Simulation summary

We ran PBEsol on BaPdGe [P2_13, #198] and found that its resistivity ρ at 300 K is 52 uOhm cm.

When TiTaSbO6 [Cc, #9] is calculated with r2SCANh (remark: without LO-TO splitting), the maximum zone-center phonon frequency (no LO-TO splitting) is 921 cm-1.

We ran r2SCAN on Sc2Ni4Ga3(011) surface [Cmce, #64] (spin-unpolarized) and found that its surface energy per unit area is 1.7 J/m^2.

We ran PBE0 on Mg3SeS2 [P-3m1, #164] and found that its magnetic moment is 0.0 μB/atom.

When Zr3C2 [R-3m] is calculated with r2SCAN+rVV10, the plasma frequency anisotropy ωp,mid/ωp,max along the principal axes is 1, the fraction of incident solar radiation absorbed by a flat surface is 50 %, the luminous transmittance in daylight (10 nm film) is 30 %, the plasmonic quality factor −ε1/ε2 at 633 nm is 0.00, the reflectivity R(λ = 633 nm) is 43 % and the polarised reflectance contrast ΔR at 633 nm is 9 points.

We ran r2SCAN on MnP-type platinum monogermanide and found that its λ⟨ω²⟩ is 62.2 meV² and its logarithmic moment ω_log of the Eliashberg spectral function at the r2SCAN level is 10.6 meV.

When ScRu2 [P6_3/mmc, #194] is calculated with r2SCAN, the density is 8.48 g/cm³, the energy relative to competing phases is -33 meV atom⁻¹, the atomisation energy per atom is 5.94 eV per atom and the Fermi-level density of states is 1.01 per eV per atom.

When WSi [P213] is calculated with r2SCAN, the charge-current spin polarization Pj (majority spin positive) is 0.00 %, the smallest principal plasma frequency is 4.12 eV, the free-carrier plasma frequency along the direction where it is highest is 4.12 eV, the ρλ figure of merit is 12.5 10⁻¹⁶ Ω m², the ρ0λ along the optimal transport axis is 12.5 10⁻¹⁶ Ω m² and the resistivity × electron MFP, worst axis is 12.5 10⁻¹⁶ Ω m².

When Th2Cu2Sn [Cmmm] is calculated with the bands' velocities (r2SCAN, with PBEsol's spin-orbit correction), the plasma frequency (r2SCAN, with any SOC correction) is 3.50 eV.

We ran strained cells' levels (r2SCAN, without spin-orbit coupling) on zinc-blende AlAs [F-43m] and found that its electron deformation potential is 2.4 eV.

We ran phonons alone in r2SCAN, at 300 K on TiAs (titanium arsenide) [P6_3/mmc, #194] and found that its electron MFP at room temperature (r²SCAN, incl. SOC correction if any) is 6.7 nm and its phonon-limited electrical resistivity at room temperature is 36.64 uOhm cm.

When Cu3TaTe2Se2 [Cmm2, #35] is calculated with HSE06, the calculated min. direct gap is 2.56 eV, the calculated band gap with SOC is 1.88 eV, the density is 6.37 g/cm³ and the energy relative to competing phases is 1 meV atom⁻¹.

We ran r2SCAN+U on LiV4O5F7 [P1, #1] and found that its density is 3.63 g/cm³ and its energy relative to competing phases is 33 meV atom⁻¹.

We ran Meep, on r2SCAN on La2CuAu2 [C2/m, #12] and found that its ER of the wire-grid polarizer (WGP) at 193 nm is 16.9 dB and its wire-grid polarizer transmittance at 193 nm is 27 %.

When Cu3(SeO3)2F2 [C2/m, #12] is calculated with r2SCAN+U+rVV10, the density is 4.72 g/cm³ and the energy relative to competing phases is 68 meV atom⁻¹.

We ran Boltzmann equation in r2SCAN+rVV10 on AgGa2AsSe2 [I-4m2, #119] (temperature: 300, grain: 1) and found that its Tr(κL)/3 at room temperature from DFT (r2SCAN) and the Boltzmann transport equation is 1.71 W/m-K, its κ_lat along the lowest-conductivity axis (T = 300 K, BTE, r²SCAN) is 0.73 W/m-K, its ratio of κL in the most conductive direction to that in the least conductive at room temperature (Boltzmann transport, r²SCAN) is 3.01, its average frequency-normalised phonon linewidth at room temperature (Boltzmann transport, r2SCAN) is 3.90 %, its ratio of coherence conductivity κc to total lattice thermal conductivity κL at room temperature (BTE with the r2SCAN functional) is 6.55 % and its isotropically averaged lattice contribution to the thermal conductivity at room temperature for a crystallite size of 1 nm (Boltzmann equation, r2SCAN functional) is 0.413 W/m-K.

We ran r2SCAN+rVV10 on Sb3TeSe3(211) surface [I-43m, #217] and found that its surface energy per unit area is 0.3 J/m^2.

We ran r2SCAN on Ho6BiO12 [R-3, #148] and found that its heat of formation is -3.3 eV per atom.

When SrPrCoO4 [I4mm, #107] is calculated with r2SCAN+U, the K0 is 166 GPa.

When Zr2Be2Hg [Cmmm, #65] is calculated with r2SCAN, the calculated band gap is 0.0 eV.

When MgHg2Se3 [Imm2, #44] is calculated with r2SCAN, the volume is 28 Å^3/atom.

When Zr5AlPb2(001) surface [I4/mcm, #140] is calculated with r2SCAN, the surface energy per unit area is 1.5 J/m^2.

When FeTiO3 (iron(II) titanate) [P-1, #2] is calculated with HSE06, on the structure from r2SCAN+U, of the electrons alone, at long wavelengths, the refractive index from the HSE06 hybrid functional is 2.296 and the HSE06 birefringence is 0.171. When FeTiO3 (ilmenite, R-3) is measured, the refractive index is 2.7 (at 589 nm, in the basal plane).

We ran r2SCAN on Sr3Rh2 [R-3] and found that its shear modulus of elasticity is 15 GPa and its Young's modulus of elasticity is 38 GPa.